[r2SCAN+rVV10] (001)-oriented polar orthorhombic Hf0.5Zr0.5O2 (space group Pca2_1) between short-circuited (110)-oriented tungsten electrodes, 8 cation planes thick, ordered alloy, bcc W strained to the oxide's in-plane lattice, abrupt single-domain model, P relative to fluorite (cubic), polarization up, one extra H atom between cation planes 7 and 8 from the bottom, 79 Å² per H, neutral, plane index counted from the interface the polarization points away from (remark: not checked against measurements): average Bader charge of the cations in cation plane 7 = 2.66 e, average Bader charge of the cations in cation plane 8 = 2.23 e